Calculated properties

diamond cubic elemental silicon, pair made of C in an interstitial position and Pt at a substitutional site, overall spin moment 1 μB when the defect charge is +1, 0 μB when it is 0, metastable arrangement when it is 0 by DD-r²SCAN (remark: the same atoms are lower as another defect; a lower electronic state was found; such values missed their lab check) → Franck–Condon relaxation energy in charge state +1 after a vertical transition from charge state 0 0.08 eV, Huang–Rhys factor on the q = +1 potential energy surface, starting from the q = 0 structure 3.2, energy of the effective phonon mode at charge +1, 1D configuration coordinate for the +1/0 transition 26 meV, Franck–Condon relaxation energy in charge state 0 after a vertical transition from charge state +1 0.08 eV, Huang–Rhys factor on the q = 0 potential energy surface, starting from the q = +1 structure 3.1, energy of the effective phonon mode at charge 0, 1D configuration coordinate for the +1/0 transition 27 meV
molybdenite (moly disulfide) in P6₃/mmc, hexagonal, N dopant on a S site, overall spin moment 1 μB when the defect charge is 0, 0 μB when it is -1 by HISS (remark: such values missed their lab check) → Franck–Condon relaxation energy in charge state 0 after a vertical transition from charge state -1 0.04 eV, Huang–Rhys factor on the q = 0 potential energy surface, starting from the q = -1 structure 1.3, energy of the effective phonon mode at charge 0, 1D configuration coordinate for the 0/-1 transition 28 meV, Franck–Condon relaxation energy in charge state -1 after a vertical transition from charge state 0 0.04 eV, Huang–Rhys factor on the q = -1 potential energy surface, starting from the q = 0 structure 1.4, energy of the effective phonon mode at charge -1, 1D configuration coordinate for the 0/-1 transition 30 meV
corundum (aluminum(III) oxide), Bi dopant on an Al site, overall spin moment 0 μB when the defect charge is 0, 1 μB when it is -1 by r²SCAN (remark: such values missed their lab check) → Franck–Condon relaxation energy in charge state 0 after a vertical transition from charge state -1 1.52 eV, Huang–Rhys factor on the q = 0 potential energy surface, starting from the q = -1 structure 42, energy of the effective phonon mode at charge 0, 1D configuration coordinate for the 0/-1 transition 29 meV, energy of the effective phonon mode at charge -1, 1D configuration coordinate for the 0/-1 transition 27 meV, free-to-bound emission linewidth at 0 K (hole capture in charge state -1) 0.62 eV
HfZrO₄ (hafnium zirconate) in Pc, monoclinic, pair made of an O monovacancy and a Si dopant on a Hf site, O site, CN = 2 Hf + 1 Zr, ⟨d⟩ = 2.11 Å, M = 0 μB (q = 0) and 1 μB (q = -1), metastable geometry for q = 0 by HSE (remark: such values missed their lab check) → Franck–Condon relaxation energy in charge state 0 after a vertical transition from charge state -1 1.06 eV, Franck–Condon relaxation energy in charge state -1 after a vertical transition from charge state 0 1.02 eV
bixbyite diindium trioxide in Ia-3, cubic, Te dopant on an O site, overall spin moment 1 μB when the defect charge is +5, 0 μB when it is +4 by r²SCAN (remark: one charge is never the lowest (negative U); it has rearranged away from the named sites; an unsure charge correction; one charge would lose its carrier to a band; such values missed their lab check) → Franck–Condon relaxation energy in charge state +5 after a vertical transition from charge state +4 0.75 eV, Huang–Rhys factor on the q = +5 potential energy surface, starting from the q = +4 structure 23, energy of the effective phonon mode at charge +5, 1D configuration coordinate for the +5/+4 transition 26 meV, Franck–Condon relaxation energy in charge state +4 after a vertical transition from charge state +5 0.86 eV, Huang–Rhys factor on the q = +4 potential energy surface, starting from the q = +5 structure 25, energy of the effective phonon mode at charge +4, 1D configuration coordinate for the +5/+4 transition 29 meV
wurtzite AlN in P63mc, K on Al's site, net spin 0 μB at charge +2 and 1 μB at charge +1 by DD-r²SCAN (remark: the spin is unsure; may be a broken-symmetry spin state; such values missed their lab check) → Franck–Condon relaxation energy in charge state +2 after a vertical transition from charge state +1 0.84 eV, Huang–Rhys factor on the q = +2 potential energy surface, starting from the q = +1 structure 13, energy of the effective phonon mode at charge +2, 1D configuration coordinate for the +2/+1 transition 58 meV, Franck–Condon relaxation energy in charge state +1 after a vertical transition from charge state +2 0.86 eV, Huang–Rhys factor on the q = +1 potential energy surface, starting from the q = +2 structure 12, energy of the effective phonon mode at charge +1, 1D configuration coordinate for the +2/+1 transition 63 meV
wurtzite zinc monoxide in P6₃mc, hexagonal, pair made of an O monovacancy and a Na dopant on a Zn site, overall spin moment 1 μB when the defect charge is 0, 0 μB when it is -1 by HISS (remark: one charge is never the lowest (negative U); such values missed their lab check) → Franck–Condon relaxation energy in charge state 0 after a vertical transition from charge state -1 1.29 eV, Huang–Rhys factor on the q = 0 potential energy surface, starting from the q = -1 structure 73, energy of the effective phonon mode at charge 0, 1D configuration coordinate for the 0/-1 transition 16 meV, Franck–Condon relaxation energy in charge state -1 after a vertical transition from charge state 0 1.17 eV, Huang–Rhys factor on the q = -1 potential energy surface, starting from the q = 0 structure 49, energy of the effective phonon mode at charge -1, 1D configuration coordinate for the 0/-1 transition 21 meV
anatase (titanium(IV) oxide), Ni dopant on a Ti site, overall spin moment 0 μB when the defect charge is 0, 1 μB when it is -1 by HISS (remark: the same atoms are lower as another defect; such values missed their lab check) → Franck–Condon relaxation energy in charge state 0 after a vertical transition from charge state -1 1.03 eV, Huang–Rhys factor on the q = 0 potential energy surface, starting from the q = -1 structure 16, energy of the effective phonon mode at charge 0, 1D configuration coordinate for the 0/-1 transition 59 meV, Franck–Condon relaxation energy in charge state -1 after a vertical transition from charge state 0 1.10 eV, Huang–Rhys factor on the q = -1 potential energy surface, starting from the q = 0 structure 17, energy of the effective phonon mode at charge -1, 1D configuration coordinate for the 0/-1 transition 60 meV
zincblende GeSi, Au dopant on a Si site by DD-RSH-CAM (remark: unreliable, as a larger cell changes the relaxation energy greatly) → d_FC (hole capture, initial charge state -1) 0.12 eV
zincblende gallium monophosphide, P monovacancy, overall spin moment 1 μB when the defect charge is -2, 0 μB when it is -3 by DD-r²SCAN (remark: one charge is never the lowest (negative U); the same atoms are lower as another defect; such values missed their lab check) → Franck–Condon relaxation energy in charge state -2 after a vertical transition from charge state -3 0.45 eV, Huang–Rhys factor on the q = -2 potential energy surface, starting from the q = -3 structure 43, energy of the effective phonon mode at charge -2, 1D configuration coordinate for the -2/-3 transition 10 meV, Franck–Condon relaxation energy in charge state -3 after a vertical transition from charge state -2 0.44 eV, Huang–Rhys factor on the q = -3 potential energy surface, starting from the q = -2 structure 29, energy of the effective phonon mode at charge -3, 1D configuration coordinate for the -2/-3 transition 14 meV
zincblende gallium monoarsenide, Bi dopant on a Ga site, overall spin moment 0 μB when the defect charge is +2, 1 μB when it is +1 by HISS (remark: such values missed their lab check) → Franck–Condon relaxation energy in charge state +2 after a vertical transition from charge state +1 0.14 eV, Huang–Rhys factor on the q = +2 potential energy surface, starting from the q = +1 structure 6.4, energy of the effective phonon mode at charge +2, 1D configuration coordinate for the +2/+1 transition 21 meV, Franck–Condon relaxation energy in charge state +1 after a vertical transition from charge state +2 0.15 eV, Huang–Rhys factor on the q = +1 potential energy surface, starting from the q = +2 structure 6.8, energy of the effective phonon mode at charge +1, 1D configuration coordinate for the +2/+1 transition 22 meV
cubic yttrium sesquioxide, Ni dopant on an Y site, 6-fold O-coordinated Y site, mean distance 2.28 Å, total magnetic moment 1 μB for q = -2 and 0 μB for q = -3, metastable configuration for q = -3 by DD-r²SCAN (remark: it has rearranged away from the named sites; such values missed their lab check) → Franck–Condon relaxation energy in charge state -2 after a vertical transition from charge state -3 1.48 eV, Huang–Rhys factor on the q = -2 potential energy surface, starting from the q = -3 structure 47, energy of the effective phonon mode at charge -2, 1D configuration coordinate for the -2/-3 transition 28 meV, energy of the effective phonon mode at charge -3, 1D configuration coordinate for the -2/-3 transition 22 meV